Computed values

r²SCAN+U gives a (100)-oriented surface of tetragonal Sr2CoGe2O7 (P-421m, tetragonal) (top layer a half-occupied layer of CoO, then O) a depth of empty surface states below the conduction band minimum of 0.40 eV and a directionally averaged tensile surface stress of 0.1 N/m.

r2SCAN gives the (001) surface of Be2Ge2AsP3 (C2) (ending in half a plane of As over Be) a depth of empty surface states below the conduction band minimum of 0.27 eV and a directionally averaged tensile surface stress of 3.0 N/m.

r2SCAN gives a (110)-oriented surface of monoclinic BaSn2O3 (C2/c, monoclinic) (top layer O, then 2 Sn, O and Ba2O2) a depth of empty surface states below the conduction band minimum of 0.17 eV and a directionally averaged tensile surface stress of -0.2 N/m.

r²SCAN+rVV10 predicts that a (121)-oriented surface of orthorhombic Sr3AsN (Pnma, orthorhombic) (top layer Sr (out of 4 Sr), then 3 Sr (out of 4 Sr) and Sr) has a depth of empty surface states below the conduction band minimum of 1.02 eV and a directionally averaged tensile surface stress of 0.4 N/m.

r2SCAN predicts that a (010)-oriented surface of triclinic SrRh2(P2O7)2 (P-1, triclinic) (top layer a half-occupied layer of SrRh, then O) has a depth of empty surface states below the conduction band minimum of 1.40 eV and a directionally averaged tensile surface stress of -0.7 N/m.

r²SCAN+U predicts that a (011)-oriented surface of orthorhombic Co2FeO4 (Imma, orthorhombic) (top layer a half-occupied layer of Fe, then Co) has a depth of empty surface states below the conduction band minimum of 0.67 eV and a directionally averaged tensile surface stress of -0.5 N/m.

r2SCAN gives the (10-1) surface of Mg5CrS6 (C2/m) (ending in S over Mg5CrS4) a depth of empty surface states below the conduction band minimum of 0.32 eV and a directionally averaged tensile surface stress of 2.2 N/m.

r²SCAN+U+rVV10 gives a (22-1)-oriented surface of vivianite (Fe3(PO4)2·8H2O) (top layer 2 H (out of FePOH2), then H, O2H (out of O3H2), O (out of OH), H (out of OH), OH (out of O3H2), FePO (out of FePOH2) and OH2) a depth of empty surface states below the conduction band minimum of 0.21 eV and a directionally averaged tensile surface stress of 0.5 N/m.

r²SCAN+rVV10 gives the (10-14) surface of Sb2SeS2 (R-3m) (ending in Sb over S) a depth of empty surface states below the conduction band minimum of 0.21 eV and a directionally averaged tensile surface stress of 0.1 N/m.

r2SCAN predicts that a (001)-oriented surface of monoclinic La2ScCrS6 (P21/c, monoclinic) (top layer a half-occupied layer of La2S2, then 2 S, ScCr, 2 S and La2S2) has a depth of empty surface states below the conduction band minimum of 0.22 eV and a directionally averaged tensile surface stress of 0.5 N/m.

r²SCAN+U gives the (10-1) surface of CaFeO2Cl (C2/m) (ending in Cl over FeO2) a depth of empty surface states below the conduction band minimum of 0.12 eV and a directionally averaged tensile surface stress of 1.5 N/m.

r2SCAN predicts that a (101)-oriented surface of tetragonal BaNd2PtO5 (P4/mbm, tetragonal) (top layer Nd, then 2 O) (remark: 4f levels left out) has a depth of empty surface states below the conduction band minimum of 1.54 eV and a directionally averaged tensile surface stress of 1.3 N/m.

r2SCAN predicts that a (0001)-oriented surface of hexagonal Li2O2 (top layer a half-occupied layer of Li, then O) has a depth of empty surface states below the conduction band minimum of 0.46 eV and a directionally averaged tensile surface stress of -1.6 N/m.

r²SCAN+rVV10 gives a (100)-oriented surface of orthorhombic BaSrMnSe3 (Pnma, orthorhombic) (top layer Sr, then Se, Ba, Se, Mn and Se) a depth of empty surface states below the conduction band minimum of 0.41 eV and a directionally averaged tensile surface stress of -0.3 N/m.

r2SCAN gives the (10-2) surface of TlH2PO4 (P21/c) (ending in half a plane of Tl2H over O) a depth of empty surface states below the conduction band minimum of 0.50 eV and a directionally averaged tensile surface stress of -0.1 N/m.

r²SCAN+rVV10 gives the (120) surface of GeO (Pca21) (ending in Ge over O) a depth of empty surface states below the conduction band minimum of 0.42 eV and a directionally averaged tensile surface stress of -0.4 N/m.

r2SCAN predicts that a (100)-oriented surface of monoclinic Bi2MgS4 (C2/m, monoclinic) (top layer Bi, then S) has a depth of empty surface states below the conduction band minimum of 1.20 eV and a directionally averaged tensile surface stress of 0.2 N/m.

r2SCAN predicts that a (10-10)-oriented surface of beta-Be3N2 (top layer Be2N, then Be2N2) has a depth of empty surface states below the conduction band minimum of 0.22 eV and a directionally averaged tensile surface stress of 2.4 N/m.

r2SCAN predicts that the (10-10) surface of wurtzite GaP (P63mc) (ending in GaP over GaP) has a depth of empty surface states below the conduction band minimum of 0.13 eV and a directionally averaged tensile surface stress of 0.4 N/m.

r2SCAN gives a (10-11)-oriented surface of rhombohedral ScCrN2 (R-3m, rhombohedral) (top layer a half-occupied layer of Sc, then N) a depth of empty surface states below the conduction band minimum of 0.45 eV and a directionally averaged tensile surface stress of 0.7 N/m.

r2SCAN gives a (100)-oriented surface of monoclinic YO(OH) (P21/m, monoclinic) (top layer H, then 2 O) a depth of empty surface states below the conduction band minimum of 0.35 eV and a directionally averaged tensile surface stress of 1.6 N/m.

r²SCAN+U predicts that a (010)-oriented surface of monoclinic FeSiO3 (C2/c, monoclinic) (top layer FeO2, then Fe) has a depth of empty surface states below the conduction band minimum of 0.59 eV and a directionally averaged tensile surface stress of 1.7 N/m.

r²SCAN+rVV10 gives a (001)-oriented surface of tetragonal Ba5Hf4S13 (I4/mmm, tetragonal) (top layer S, then Ba) a depth of empty surface states below the conduction band minimum of 0.15 eV and a directionally averaged tensile surface stress of 0.5 N/m.

r²SCAN+rVV10 predicts that a (011)-oriented surface of triclinic C2H8Br3CuNO (P-1, triclinic) (top layer Cu, then OH) has a depth of empty surface states below the conduction band minimum of 0.38 eV and a directionally averaged tensile surface stress of -0.1 N/m.